BaAuZn₂Si (No. 107) was studied in PET-OMat-S (machine-learned potential), where its E_f equals -0.40 eV atom⁻¹.